Simulation summary

LDA gives TiTaWMo intermetallic (Cmm2) (biaxially strained by -1.6% in the (010) plane) a unit cell dimension a of 3.116 Å, a b-axis length of 4.604 Å, a cell length c of 8.621 Å, a ρ_calc of 13.66 g/cc, an average nearest-neighbor distance ⟨d_NN⟩ of 2.629 Å and a min. Ta–1NN distance of 2.682 Å. PBEsol predicts that Si3GeSn2 (Imm2) (uniaxial [010] strain of -1.5%) has a unit cell dimension a of 4.087 Å, a b-axis length of 4.077 Å, a cell length c of 17.72 Å, a ρ_calc of 4.435 g/cc, an average nearest-neighbor distance ⟨d_NN⟩ of 2.467 Å and a min. Si–1NN distance of 2.403 Å.